## HfSn in #63
DFT-r2SCAN results
heat of formation: -0.24 eV/atom